First-principles data

Crystal & System & Method & Remark & Mean Si-O bond length between added atoms and the substrate [Å] \\
\hline
Si-terminated fluorite CoSi2(100) with 8.0 O atoms per nm², deposited at random and annealed & mean of 2 samples, 113 Å² surface cell & r2SCAN & the bare face reconstructs in this cell & 1.71 \\